Computed values

Fe_Zn in Zn4SeS3 [No. 215] (ordered alloy) was studied in r2SCAN, where its QTAIM charge of the Fe atom with the defect in the +1 charge state equals 1.26 e, its QTAIM charge of the Fe atom with the defect in the 0 charge state equals 1.06 e and its QTAIM charge of the Fe atom with the defect in the -1 charge state equals 0.71 e.
Fe_Pb in antiferroelectric PbZrO3 (site 4g, CN = 4 (O), d_avg = 2.50 Å) was studied in r2SCAN (remark: this charge state isn't settled), where its QTAIM charge of the Fe atom with the defect in the -4 charge state equals 0.04 e.